First-principles data

When Si<sub>Al</sub>–Zn<sub>Al</sub> in alpha-aluminum oxide (R-3c) (spin-1/2 center with charge -1 and roughly C1 symmetry) is calculated with DFT-HSE06 (remark: this charge is never the stable one), the total net spin on aluminum atoms is 0.03 electrons, the total net spin on oxygen atoms is 0.46 electrons, the total net spin on silicon atoms is 0.51 electrons and the total net spin on zinc atoms is 0.00 electrons.
When Fe<sub>Al</sub> in aluminum nitride (net charge +1, S = 2 spin state, roughly trigonal (C_3v)) is calculated with r2SCAN on HSE06 geometries, the total net spin on aluminum atoms is 0.13 electrons, the total net spin on iron atoms is 3.44 electrons and the total net spin on nitrogen atoms is 0.43 electrons.